Slack's formula on r2SCAN's elastic constants run on MgB2C2 (space group Pbcn, orthorhombic) finished: lattice thermal conductivity at 300 K by Slack's formula = 17.3 W/(m K)